Simulation summary

compound & case & method & remark & result \\
\hline
reaction Ir(C2H4)(acac)* → Ir(acac)* + C2H4* on Ir(111) & acac: acetylacetonate & optB88-vdW//rev-vdW-DF2 & this method puts whole depositions too far uphill & energy change of the surface reaction, each species adsorbed on its own 0.14 eV \\
OH-terminated amorphous SiO$_{2}$ (4.1 OH nm⁻²) & reaction SiMe3(NHSiMe3) → hmds* + H* (by N-H scission, opening one of the surface's Si-O bonds; SiMe3(NHSiMe3) = hexamethyldisilazane), 1.45 nm² cell & rev-vdW-DF2//r²SCAN+rVV10 & not checked against measurements; one patch of a glass that a learned potential made; the slab has a lower form & reaction energy with the products still adsorbed, referenced to the separated reactants -0.52 eV \\
bare Cu(111) & reaction AlMe2(OiPr) → C5H12AlO* + H* (by C-H scission; AlMe2(OiPr) = isopropoxodimethylaluminium) at a full inhibitor layer of butanethiol (bound by BuSH → C4H9S* + ½ H2; 6.1 per nm²), less one molecule per cell,, 1.48 nm² cell & optB88-vdW//r²SCAN+rVV10 & not checked against measurements; the inhibitors move aside, over an unknown barrier & reaction energy with the products still adsorbed, referenced to the separated reactants -0.16 eV \\
the reaction Mo(CO)(NO)* → Mo(NO)* + CO* on Mo(110) & - & RPBE//rev-vdW-DF2 & this method puts whole depositions too far uphill; a ligand is bound by another atom than usual & energy change of the surface reaction, each species adsorbed on its own 0.54 eV \\
a-Al$_{2}$O$_{3}$ with 7.2 F/nm² & ligand transfer F* + Si(CH3)4 → CH3* + SiF(CH3)3, which hands CH3 to a top Al atom (originally bonded to 2 O and 2 F), 1.11 nm² cell & rev-vdW-DF2//r²SCAN+rVV10 & not checked against measurements; one patch of a glass that a learned potential made; the product has a lower form; the surface is metastable, as it has a lower form & net reaction energy including product desorption, relative to the separated reactants 0.47 eV; energy to desorb the gaseous product 0.54 eV \\
reaction Ru(CH2CHCH2)(CH2CHCH)(cod)* → Ru(CH2CHCH2)(cod)* + CH2CHCH* on Ru(0001) & cod: 1,5-cyclooctadiene & r²SCAN+rVV10//rev-vdW-DF2 & this method puts whole depositions too far uphill & energy change of the surface reaction, each species adsorbed on its own -0.21 eV \\
the reaction tmeda* → CH3N(CH3)CH2CHN(CH3)CH3* + H* on Al/Co-terminated CoAl(110) & tmeda: tetramethylethylenediamine & rev-vdW-DF2 & not checked against measurements & energy change of the surface reaction, each species adsorbed on its own -0.57 eV \\
dissociation of adsorbed SiFI3 into SiFI2* and I* on Si-terminated TaSi2(10-12) & - & RPBE//rev-vdW-DF2 & not checked against measurements; the surface itself rearranges & energy change of the surface reaction, each species adsorbed on its own -1.06 eV \\
hydrogenated amorphous silicon carbon nitride (SiCN:H) with 21 at.% H (model composition Si$_{46}$N$_{32}$C$_{26}$H$_{28}$) & reaction Si-C + H2O → Si-OH + H-C of one molecule with one Si-C bond, at one 1.92 Å bond picked for a low transition state, with the attacked Si bonded to 2 N and 2 C, and the leaving C to 1 H and 3 Si at angles of 84°, 111° and 113° to the bond & r²SCAN on r²SCAN+rVV10 geometries & the same calculation in r2SCAN+rVV10 missed its lab check on reaction energies; the glass is a bond-switching model; this glass's gap and easiest reactions may be those of defects; counted from a lower form of the glass & product-state energy with the free molecule plus empty glass as the zero of energy (negative = more stable) -1.51 eV \\
surface reaction HCOO_ads → HCO_ads + O_ads on single-crystal Rh(111) & - & rev-vdW-DF2 & not checked against measurements & energy change of the surface reaction, each species adsorbed on its own 0.29 eV \\
Si(110), with one H on each top Si atom & etch step (*Si)(*SiH)SiCl2 → the surface without it + SiCl2(g) (SiCl2 leaving; once the site has reacted with 1 HCl), 1.25 nm² cell & rev-vdW-DF2//r²SCAN+rVV10 & not checked against measurements & reaction energy (to the adsorbed products, before desorption) 0.74 eV \\
surface reaction N(CH$_{3}$)$_{2}$_ads → CH$_{3}$NCH$_{2}$_ads + H_ads on single-crystal W(110) & - & rev-vdW-DF2 & not checked against measurements & energy change of the surface reaction, each species adsorbed on its own -0.93 eV \\
elementary step cyclo[C(CH$_{2}$CH$_{3}$)CH$_{2}$CH$_{2}$CH$_{2}$CH]* → cyclo[C(CH$_{2}$CH$_{3}$)CH$_{2}$CH$_{2}$CHCH]* + H* on the Co(0001) surface & - & rev-vdW-DF2 & not checked against measurements & energy change of the surface reaction, each species adsorbed on its own -0.16 eV \\
otherwise hydrogen-terminated 4H-SiC(0001) surface with steps one bilayer high & reaction Cl* + H* → HCl(g) (recombinative desorption) at an atom of a step's edge and the lower terrace's nearest (C-Cl and Si-H), 2.62 nm² cell & rev-vdW-DF2//r²SCAN+rVV10 & not checked against measurements & reaction energy ΔE$_{r}$ to the isolated products 2.53 eV; reaction energy to the adsorbed products, before desorption 2.33 eV; desorption energy of the volatile product 0.19 eV \\
dissociation of Al(N(CH$_{3}$)$_{2}$)2(Me-amd)* into Al(N(CH$_{3}$)$_{2}$)2* and Me-amd* on Al/Ir-terminated IrAl(110) & Me-amd: N,N'-dimethylacetamidinate & RPBE//rev-vdW-DF2 & this method puts whole depositions too far uphill & energy change of the surface reaction, each species adsorbed on its own -0.51 eV \\
OH-terminated amorphous HfO$_{2}$ (6.7 OH nm⁻²) & reaction O-H* + HfCp(NMe2)3 → O-Hf(C5H5)(NMe2)2* + HNMe2 (HfCp(NMe2)3 = (cyclopentadienyl)tris(dimethylamido)hafnium) at a full inhibitor layer of methanethiol (bound by MeSH + OH* → CH3S* + H2O; 3.3 per nm²), 1.19 nm² cell & ωB97M-V//r²SCAN+rVV10 & not checked against measurements; a spectator ligand has slipped on or left its metal; one patch of a glass that a learned potential made & reaction energy with the products still adsorbed, referenced to the separated reactants -0.64 eV \\